Task: estimate the transition-state theory on r2SCAN+rVV10 result for (1,3-cyclohexadiene)(p-cymene)ruthenium adsorbed on a full inhibitor layer of acetic acid (bound by AcOH → C2H3O2* + ½ H2; 7.6 per nm²), less one molecule per cell, on pristine Ru(0001) (surface cell area 1.57 nm², p = 10 Pa) (remark: not checked against measurements; with estimated vibrations).
Answer: log10 of the equilibrium fractional coverage by the intact molecule, ignoring reactions (250 °C) -10.3

Q: What does transition-state theory on HSE06-D3(BJ)//r2SCAN+rVV10 give for H2 adsorbed on methylated amorphous SiO2 (a model of SiOCH), with 2.8 Si-CH3 and 1.4 OH per nm², carrying the product of O-H* + MoO2Br2 → O-MoO2Br* + HBr (1.45 nm² cell, gas at 10 Pa) (remark: not checked against measurements; one patch of a glass that a learned potential made; the slab may have a lower form)?
A: The log10 of the equilibrium fractional coverage by the intact molecule, ignoring reactions (250 °C) is -7.2.

Task: estimate the transition-state theory on HSE06-D3(BJ)//r2SCAN+rVV10 result for methoxo(methyl)bis(methylcyclopentadienyl)hafnium adsorbed on a full inhibitor layer of acetic acid (bound by AcOH + OH* → C2H3O2* + H2O; 6.7 per nm²), less one molecule per cell, on amorphous HfO2 with 6.7 OH per nm² (1.19 nm² cell, gas at 10 Pa) (remark: not checked against measurements; one patch of a glass that a learned potential made; with estimated vibrations).
Answer: log10 of the equilibrium fractional coverage by the intact molecule, ignoring reactions (250 °C) -7.7

Task: estimate the transition-state theory on optB88-vdW//r2SCAN+rVV10 result for isopropoxodimethylaluminium adsorbed on O-covered TiN(111) (1 ML O in the sites the next N layer would occupy), 1/3 of the O carrying H (surface cell area 0.93 nm², p = 10 Pa) (remark: not checked against measurements).
Answer: log10 of the equilibrium fractional coverage by the intact molecule, ignoring reactions (250 °C) -6.9

Q: What does transition-state theory on ωB97M-V//r2SCAN+rVV10 give for tricarbonyl(cycloheptatriene)molybdenum adsorbed on a full inhibitor layer of bis(dimethylamino)dimethylsilane (bound by SiMe2(NMe2)2 + H* → SiC4H12N* + C2H7N; 1.8 per nm²) on amorphous Al2O3 with 7.2 OH per nm² (1.11 nm² cell, gas at 10 Pa) (remark: not checked against measurements; one patch of a glass that a learned potential made; the slab has a lower form; with estimated vibrations)?
A: The log10 of the equilibrium fractional coverage by the intact molecule, ignoring reactions (250 °C) is -7.7.

Q: What does transition-state theory on rev-vdW-DF2//r2SCAN+rVV10 give for aniline adsorbed on pristine W(110) (surface cell area 1.13 nm², p = 10 Pa) (remark: this method missed its lab check on desorption)?
A: The log10 of the equilibrium fractional coverage by the intact molecule, ignoring reactions (250 °C) is 0.0.

Q: What does transition-state theory on rev-vdW-DF2//r2SCAN+rVV10 give for H2 adsorbed on a full inhibitor layer of HCOOH (bound by HCOOH + NH2* → CHO2* + NH3; 4.3 per nm²) on amorphous Si3N4 with surface densities of 4.3 NH2 and 4.3 NH per nm² (surface cell area 1.16 nm², p = 10 Pa) (remark: r2SCAN+rVV10 missed its lab check on layers' densities and losses; one patch of a glass that a learned potential made; the slab has a lower form)?
A: The log10 of the equilibrium fractional coverage by the intact molecule, ignoring reactions (250 °C) is -7.8.

Task: estimate the transition-state theory on optB88-vdW//r2SCAN+rVV10 result for bis(tert-butylimido)bis(dimethylamido)molybdenum adsorbed on amorphous WO3 with 4.1 OH per nm² (a model of tungsten's native oxide) (1.46 nm² cell, gas at 10 Pa) (remark: not checked against measurements; one patch of a glass that a learned potential made).
Answer: log10 of the equilibrium fractional coverage by the intact molecule, ignoring reactions (250 °C) -2.8

Task: estimate the transition-state theory on optB88-vdW//r2SCAN+rVV10 result for tetrakis(dimethylamido)hafnium adsorbed on a full inhibitor layer of pyridine (bound by pyridine → C5H4N* + ½ H2; 4.7 per nm²), less one molecule per cell, on pristine Cu(111) (surface cell area 1.48 nm², p = 10 Pa) (remark: not checked against measurements; with estimated vibrations).
Answer: log10 of the equilibrium fractional coverage by the intact molecule, ignoring reactions (250 °C) -4.8